[PBEsol] α-titanium (P6_3/mmc), zirconium–vacancy pair moving on the titanium sublattice, path: the lowest for long-range travel (remark: a rival form or path lies close; this method missed its lab check): migration energy E_m at ΔV/V_0 = -1.5% (hydrostatic) = 0.611 eV, migration energy E_m at ΔV/V_0 = +1.5% (hydrostatic) = 0.632 eV, diffusion barrier at -2% equibiaxial strain in the (001) plane = 0.547 eV, diffusion barrier at +2% equibiaxial strain in the (001) plane = 0.672 eV, E_m under [100] uniaxial stress at +1% strain (most favourable orientation) = 0.618 eV